{"formula": "In-Zn-O in the amorphous phase (In:Zn at. ratio 1:2)", "case": "O atom (bonded to 2 In and 2 Zn; 2.77 Å from the defect) at interstitial H (charge +1; as a hydroxyl; nearest metals Zn at 2.4 Å, Zn at 2.5 Å, In at 2.7 Å, In at 2.7 Å and Zn at 3.0 Å)", "xc": "r²SCAN", "remark": "not checked against measurements; a learned potential made the glass; without the cell's charged background, about 0.2 eV higher per unit of positive charge; with the core hole its sign may differ", "initial-state O 1s binding-energy shift (relative to its element's mean in the defect-free film) [eV]": 0.02, "initial-state O 1s binding-energy shift (relative to the same atom without the defect) [eV]": 0.08}